DFT results

amorphous InGaZnO4 of low density (5.24 g/cm³), O atom (neighbours Zn at 1.98 Å (which has 4 O), In at 2.09 Å (4 O), In at 2.10 Å (5 O); 3.52 Å from the defect) at an O vacancy holding one H (charge 0; as H on metal; the missing O was bonded to 1 In, 1 Ga and 1 Zn; nearest metals Zn at 1.9 Å, In at 2.3 Å, Ga at 3.2 Å, In at 3.7 Å and In at 3.8 Å) by HSE06 on r²SCAN geometries (remark: a learned potential made the glass; it may ionize in a larger cell; this form is never the stable one in HSE06) → integrated s spin density within the atom's PAW sphere 0.011 electrons, p-orbital spin population in the atom's PAW sphere 0.012 electrons